Computed values

Formula  Case  Theory  Result
reactant complex of the gas-phase oxidative addition MoCp(CO)(NO) + Si2H6 → Mo(SiH3)2Cp(CO)(NO)  total electron spin 0  ωB97X-D3(BJ) (ωB97X-V for some structures)  S_rel (298 K, 1 bar, separated reactants as zero) -174.0 J/(mol K)
pre-reactive complex in the gas-phase insertion reaction of AlH(CH3)2 with SiH2 to give Al(SiH3)(CH3)2  total electron spin 0  ωB97X-D3(BJ)  S_rel (298 K, 1 bar, separated reactants as zero) -170.7 J/(mol K); length of the additional Al-H bond between the two reactants 1.77 Å; Mayer bond order of the additional Al–H bond between the two reactants 0.39; length of the additional C-Si bond between the two reactants 2.04 Å; Mayer bond order of the additional C–Si bond between the two reactants 0.78; q_Hirshfeld (first reactant fragment) 0.10 e
product complex of the gas-phase protolysis Ir(acac)(cod) + HCl → Ir(cod)Cl + Hacac  singlet; Hacac: acetylacetone (enol), acac: acetylacetonate, cod: 1,5-cyclooctadiene  ωB97X-D3(BJ)  S_rel (298 K, 1 bar, separated reactants as zero) -133.3 J/(mol K); q_Hirshfeld (first reactant fragment) 0.18 e
reactant complex of the gas-phase ligand exchange RhCp(CO)2 + Al(CH3)3 → Rh(CH3)(CO)2 + Al(CH3)2Cp  total electron spin 0  ωB97X-D3(BJ)  S_rel (298 K, 1 bar, separated reactants as zero) -194.3 J/(mol K); length of the additional Rh-Al bond between the two reactants 2.74 Å; Mayer bond order of the additional Rh–Al bond between the two reactants 0.15; q_Hirshfeld (first reactant fragment) 0.36 e